Cr2FeKO8 (C2/m, No. 12) by PBE → shortest distance from Cr to its first shell of neighbours 1.618 Å, longest distance from Cr to its first shell of neighbours 1.683 Å